Compound & System & Functional & Remark & Net spin on the atom (in its Voronoi cell) [electrons] \\
\hline
ZnO (zinc monoxide) & Ag-H pair (Ag$_{\mathrm{Zn}}$–H$_{\mathrm{i}}$), charge +1, spin 1/2, about Cs symmetry, nucleus: Zn with 4 O at 1.94 to 2.01 Å, 3.03 Å from the atom with the most spin, mean of 2 alike & DD-PBE0 on HSE06 geometries & sensitive to the k-mesh & 0.006 \\